WTe₂(001) [Pmn2₁] deposited on FeP₂(010) [Pnnm] / r²SCAN+rVV10 / shortest distance across: 3.29 Å / interface dipole: -0.740 eV
Fm-3m Al(100) on I-43d Bi4Si3O12(110), fit 2 / r²SCAN+rVV10 / shortest distance across: 1.72 Å / interface dipole: -0.272 eV
TiN(100) [Fm3̄m] deposited on CsO(013) [Immm], fit 2 / r²SCAN+rVV10 / shortest distance across: 3.26 Å / interface dipole: 1.86 eV
Ti₂AlN(0001) [P6₃/mmc] deposited on BaHI(001) [P4/nmm] / r²SCAN+rVV10 / shortest distance across: 2.74 Å / interface dipole: 1.29 eV